Computed values

LMBJ gives Cd1 Mg1 S4 Sn1 Zn1 (I-4) a hole conductivity effective mass (directional harmonic mean) of 0.880 m₀.

r²SCAN+D3(BJ) gives C10H8N2 (P21/c) (+1% uniaxial strain along [001]) (remark: doubtful) a hole conductivity effective mass (directional harmonic mean) of 3.758 m₀.

GGA-PBEsol predicts that Li1 N1 O1 Zr1 (Pmmn) (remark: doubtful) has a hole conductivity effective mass (directional harmonic mean) of 0.456 m₀.

GGA-PBEsol predicts that tin(IV) oxide (Fd-3m) (remark: doubtful) has a hole conductivity effective mass (directional harmonic mean) of 3.389 m₀.

GGA-PBEsol predicts that Be1 Ge1 Na2 S4 (I-4) has a hole conductivity effective mass (directional harmonic mean) of 0.618 m₀ and a median optical excitation energy of 6.089 eV.

TASK predicts that C5H5NO3S (P21/c) (at a pressure of 6 GPa) (remark: doubtful) has a hole conductivity effective mass (directional harmonic mean) of 4.928 m₀.

r²SCAN gives calcium fluorotitanate (Fm-3m) (remark: doubtful) a hole conductivity effective mass (directional harmonic mean) of 4.665 m₀.

HSE predicts that nickelous oxide (R-3m) (uniaxial strain ε = +0.75% along [1-100]) (remark: doubtful) has a hole conductivity effective mass (directional harmonic mean) of 0.895 m₀. Measurements on unstrained NiO (rocksalt, Fm-3m) find a hole mass of 6 m_e.

TASK gives HfS2 (Pca21) a hole conductivity effective mass (directional harmonic mean) of 0.412 m₀.

GGA-PBEsol gives monoclinic digallium trisulfide (Cc) (+1.12% shear, axes [001] and [010]) (remark: doubtful) a hole conductivity effective mass (directional harmonic mean) of 0.662 m₀.

GGA-PBEsol gives Al3 As3 Ga4 P4 (R3m) a hole conductivity effective mass (directional harmonic mean) of 0.234 m₀.

r²SCAN gives Ba1 Hf1 O6 Sc2 (P4/mmm) (remark: doubtful) a hole conductivity effective mass (directional harmonic mean) of 1.079 m₀.

LAK predicts that HfSnO4 (P4/nmm) has a hole conductivity effective mass (directional harmonic mean) of 0.943 m₀.

r²SCAN gives Ga2 Se2 Te1 (P1) (+2.4% (001) biaxial strain) a hole conductivity effective mass (directional harmonic mean) of 0.394 m₀, a total energy per atom referenced to zero strain of 6.324 meV atom⁻¹ and a ⟨σ∥⟩ (tension positive) of 1.532 GPa.

r²SCAN+D3(BJ) gives Bi4 Cl2 Ru1 (I4/m) (remark: doubtful) a hole conductivity effective mass (directional harmonic mean) of 2.429 m₀.

OFR2 gives Ge3 O8 Zn2 (C2/m) (remark: doubtful) a hole conductivity effective mass (directional harmonic mean) of 1.611 m₀.

GGA-PBEsol gives Ag1 Ca2 S4 Sc1 (P2/m) (uniaxial ε_[100] = +2.4%, ε⊥ = 0) (remark: doubtful: the gap is so narrow that the bands may be inverted) a hole conductivity effective mass (directional harmonic mean) of 0.534 m₀.

r²SCAN predicts that B2 In1 N3 (P63/m) has a hole conductivity effective mass (directional harmonic mean) of 1.659 m₀.

GGA-PBEsol gives H12 Mn1 O9 Te1 (R3) (at a pressure of 3 GPa) (remark: doubtful) a hole conductivity effective mass (directional harmonic mean) of 8.008 m₀.

vdW-DF2 predicts that CdI2-type SiS2 (P-3m1) (remark: doubtful) has a hole conductivity effective mass (directional harmonic mean) of 1.202 m₀.

TASK predicts that Al4 As2 N1 P1 (P-4m2) has a hole conductivity effective mass (directional harmonic mean) of 0.370 m₀ and a median optical excitation energy of 6.305 eV.

GGA-PBEsol gives Hf1 S8 Sn2 Zr1 (C2/m) (+1.2% (001) biaxial strain) (remark: doubtful: the gap is so narrow that the bands may be inverted) a hole conductivity effective mass (directional harmonic mean) of 0.301 m₀.

rVV10 predicts that C6H20Cl2N2O10 (C2/c) (at a pressure of 1.5 GPa) (remark: doubtful) has a hole conductivity effective mass (directional harmonic mean) of 8.186 m₀.

rVV10 predicts that C4H10N12O8 (C2/c) (at 6 GPa) has a hole conductivity effective mass (directional harmonic mean) of 1.966 m₀.